Calculated properties

DD-PBE0 on HSE06 geometries run on monoclinic HfO2 (P2_1/c), Sc_Hf-Vac_O complex, charge +2, spin 1/2, on the O site with 3 Hf at a mean 2.08 Å, about C1 symmetry, nucleus: Hf with 6 O at 2.02 to 2.22 Å, 3.61 Å from the atom with the most spin (remark: the isotropic part lacks core polarization) finished: isotropic hyperfine coupling constant of ¹⁷⁷Hf = -3.08 MHz, ¹⁷⁷Hf anisotropic hyperfine parameter b (A∥ = a + 2b) = 0.23 MHz